DFT results

r²SCAN run on (Al,Ta)-codoped HfO₂ in the non-polar Pbcn phase, with Al on 6.25% and Ta on 6.25% of cation sites, zero stress, one Hf₂₈Al₂Ta₂O₆₄ special quasirandom structure (SQS) (remark: not checked against measurements) finished: shortest lattice parameter of the pseudocubic cell = 4.868 Å, intermediate axis length of the pseudocubic unit cell = 5.180 Å, longest pseudocubic lattice parameter = 5.701 Å
r²SCAN run on amorphous InGaZnO4 of low density (5.53 g/cm³), O atom (bonded to 4 In; to 3 In without the defect; 3.69 Å from the defect) at an O vacancy (charge 0; the missing O was bonded to 3 In; nearest metals In at 1.8 Å, In at 2.3 Å, In at 2.3 Å, Ga at 3.6 Å and Zn at 3.6 Å) (remark: not checked against measurements; a learned potential made the glass; with the core hole its sign may differ) finished: O 1s binding energy shift without final-state effects, relative to the O average in the defect-free film = -0.41 eV, initial-state O 1s core-level binding energy shift relative to the same atom in the defect-free structure = 0.28 eV